DFT results

| Crystal | System | Functional | Remark | Transition level below conduction band (+2/0, between each charge's most stable site) [eV] |
|---|---|---|---|---|
| an O vacancy in amorphous In-Zn oxide (In:Zn = 1:1) | mean over samples | HSE06 | a learned potential made the glass; not checked against measurements; the RPA puts such levels lower in energy; some of its traps are shallow in r2SCAN, and may ionise in a larger cell | -0.37 |